First-principles data

formula; symmetry; system; theory; result
Sb2SeTe2; P1; neutral Te-site vacancy (V_Te) (site 1 of 4), 30-atom simulation cell; DFT (PBE); "mean outward shift of the defect site's first shell of neighbours -0.146 Å; largest shift of a host atom 0.536 Å"
MgZn2SeTe2; Cm; substitutional Cl on the Se site (Cl_Se) (next to 1 Mg and 3 Zn), 16.7% Cl-doped; DFT (r2SCAN); "lattice constant a 16.05 Å; lattice constant b 4.346 Å; lattice constant c 10.19 Å; mean distance from the doped site to its 4 nearest neighbours 2.824 Å; change in volume per atom 1.980 %"